DFT results

ULa3K4S8 (R-3m) was studied in r2SCAN+rVV10, where its valence-band separation E_v1 − E_v2 within the VBM spin channel equals 0.00 eV. Within r2SCAN, Cu2AsSe2S (Cmc21) is found to have a Cu 3d contribution to N(E_F) in states per eV per Cu atom of 0.56, an As 4s contribution to N(E_F) in states per eV per As atom of 0.075, an As 4p contribution to N(E_F) in states per eV per As atom of 0.13, a Se 4p contribution to N(E_F) in states per eV per Se atom of 0.66 and a S 3p contribution to N(E_F) in states per eV per S atom of 0.60. Within r2SCAN+rVV10 shifted to the HSE06 gap, Sr3Na2Cl8 (C2/m) is found to have a refractive index (589 nm, nearly ⊥ bc plane) of 1.60, a RI at 589 nm (along b) of 1.61 and a n at 589 nm along the indicatrix axis 9° from the crystallographic c axis of 1.62. Within r2SCAN, In2Nb (P4/mmm) is found to have a color coordinate L* of 74, an a* coordinate in CIELAB color space of 0.00, a b* of -3 and a colour coordinate C* (CIELAB) of 3.